DFT results

compound	space group	theory	elastic constant C33 [GPa]	elastic constant C44 [GPa]	Poisson's ratio (Hill average)
CaGe2As2	No. 166	rVV10	57.52	33.83	0.213